DFT results

* an O vacancy with added 2 F near the interface of SiO2 on Si(001) (model 2), 0.8 Å into the Si from interface 1: HISS (remark: one site in one model; not checked against measurements) binding energy (positive if bound) relative to 2 free F atoms (charge 0 before and after) 8.96 eV, binding energy (positive if bound) relative to 2 free F atoms (Fermi level at the VBM of Si) 8.96 eV, binding energy (positive if bound) relative to 2 free F atoms (Fermi level at mid-gap of Si) 8.96 eV, binding energy (positive if bound) relative to 2 free F atoms (Fermi level at the CBM of Si) 8.96 eV